formula  symmetry  system  functional  remark  surface energy [J/m2]
CoNiInSb  P21  (001) surface, 15.3 Å film  vdW-DF2  doubtful: it includes the strain energy of another functional's geometry  -0.4
Eu2PI  R-3m  (11-20) surface, 4.3 Å film  DFT (PBEsol)  -  0.7
CSi₃Sn₂  Cm  (010) surface plane, 3.8 Å thin film  r²SCAN+SOC  -  0.8
Ag₆Pd₂Pt  C2/m  (100) surface plane, 12.7 Å thin film  EAM (force field)  -  1.3
AuGa₂Pt  Pmc2₁  (010) surface plane, 12.7 Å thin film  SevenNet-0 (machine-learned potential)  -  1.0
Ca₄La  R-3m  (11-20) surface plane, 5.7 Å thin film  vdW-DF-C09  doubtful: it includes the strain energy of another functional's geometry  0.9
BaCoSi  P4/nmm  (100) surface plane, 9.7 Å thin film  DFT (r2SCAN)  -  0.9
CdCu₂GeS₃Se  Cm  (010) surface plane, 3.9 Å thin film  PET-OMAD-S (machine-learned potential)  -  0.5
Au₂InMg₃  P4/mmm  (101) surface plane, 9.5 Å thin film  DFT-LDA  doubtful: it includes the strain energy of another functional's geometry  1.1
BaCa₄Sr₈  I4/m  (100) surface plane, 14.8 Å thin film  SOGGA  doubtful: it includes the strain energy of another functional's geometry  0.5
AlBa₂  P-62m  (10-10) surface plane, 22.7 Å thin film  hybrid DFT (HSE06)  doubtful: it includes the strain energy of another functional's geometry  0.4
HoMn₂Si₂  I4/mmm  (100) surface plane, 3.8 Å thin film  SevenNet-l3i5 (machine-learned potential)  -  2.1
V₂W  P6₃/mmc  (10-10) surface plane, 12.7 Å thin film  DFT-LDA  doubtful: it includes the strain energy of another functional's geometry  3.3
O₄SeSr  Cmcm  (001) surface plane, 11.3 Å thin film  DFT (r2SCAN)  -  0.4
FeNiSi₂Zr  I-4m2  (100) surface plane, 7.4 Å thin film  hybrid DFT (HSE06)  doubtful: it includes the strain energy of another functional's geometry  2.8
InBiO4  Cmmm  (010) surface, 10.6 Å film  DFT-LDA  doubtful: it includes the strain energy of another functional's geometry  0.8
InNi₅  Cmmm  (100) surface plane, 3.6 Å thin film  DFT (PBEsol)  -  2.0
CdHg₂STe₂  Imm2  (100) surface plane, 11.2 Å thin film  SCAN+rVV10  doubtful: it includes the strain energy of another functional's geometry  0.3
F₅Rb₂Ti  Immm  (100) surface plane, 10.0 Å thin film  r²SCAN+D3(BJ)  doubtful: it includes the strain energy of another functional's geometry  0.5
Ag₇Cu₃  P4mm  (110) surface plane, 8.0 Å thin film  DFT-LDA  doubtful: it includes the strain energy of another functional's geometry  1.4
Al₃Cu  R-3m  (11-20) surface plane, 5.6 Å thin film  optB86b-vdW  doubtful: it includes the strain energy of another functional's geometry  1.2
Ag₃Au₂Mg₂  C2/m  (001) surface plane, 12.9 Å thin film  EAM (force field)  -  1.3
PScSeZr  R3m  (11-20) surface plane, 7.3 Å thin film  PET-OMat-S (machine-learned potential)  -  1.2
Pt2Au  P-3m1  (0001) surface, 13.9 Å film  SG4  -  1.7